Compound; Symmetry; Functional; Result
Mn9Ta2Hf; R-3m, no. 166; r²SCAN; "EFG Vzz (Hf) -8.05 ×10²¹ V/m²; Hf-site field-gradient asymmetry parameter 0.41; Hf quadrupolar coupling constant CQ (absolute value) 656 MHz; highest Hf NQR frequency 138 MHz; EFG Vzz (Ta) -3.19 ×10²¹ V/m²; Ta-site field-gradient asymmetry parameter 0.72"
La6Si2C; P21/c, no. 14; r²SCAN; net magnetization 0.41 μB/atom
PaPb2AgS5; Cmc21, no. 36; r2SCAN+rVV10 shifted to the HSE06 gap; "refractive index n (λ → ∞) 2.85; high-frequency dielectric constant ε∞ 8.11; n at 589 nm 3.17; long-wavelength Δn 0.217; refractive-index anisotropy at 589 nm 0.283; direct optical absorption onset E_onset at 1 μm⁻¹ 2.33 eV"
YRb3Sb2O6; P-3m1, no. 164; r²SCAN; atomic volume 20.2 A^3/atom
Au2SrSb; Cmcm, no. 63; r²SCAN; "bare intraband plasma frequency ħω_p 3.85 eV; smallest principal value of unscreened ħω_p 3.10 eV; lowest plasmon excitation energy 11.68 eV; solar-weighted absorptance of an optically thick sample 49 %; luminous transmittance T_lum for a 10 nm thin film 23 %; hyperbolic bandwidth 0.00 eV"
SnRh9Ti2; P4/mmm, no. 123; r²SCAN; "volume-normalised absorption cross-section of a small spherical particle in water over 400–700 nm 7.9 μm²/μm³; volume-normalised absorption cross-section of a small spherical particle in water over 700–1350 nm 2.8 μm²/μm³"
C5H6Cl2GaN; P-1, no. 2; r2SCAN+rVV10; "electron effective mass at 10° from the normal to the ac plane 2.9 m_0; electron mass 9° off the a-axis 8.6 m_0"
UCe2Sr3As6; C2/m, no. 12; r2SCAN+rVV10; "average Sr Bader charge 1.43 e; average Ce Bader charge 1.68 e; average U Bader charge 1.77 e; average As Bader charge -1.57 e"
K3La3SnS8; R-3m; r2SCAN+rVV10; atomic volume 29.5 A^3/atom
Ga3IrMg2; P63/mmc, no. 194; r²SCAN; "Im ε_inter at ħω = 3 eV 18; Im ε_inter at ħω = 5 eV 11"
SnNi2Te; P-6m2, no. 187; r²SCAN; "elastic constant C11 182 GPa; elastic constant C12 94.0 GPa; elastic constant C13 77.0 GPa; elastic constant C33 177 GPa; elastic constant C44 62.7 GPa"
Y2S; P4/nmm; r2SCAN+rVV10; "EFG Vzz (S) -1.24 ×10²¹ V/m²; S-site field-gradient asymmetry parameter 0.00; S quadrupolar coupling constant CQ (absolute value) 2.08 MHz; highest S NQR frequency 1.04 MHz"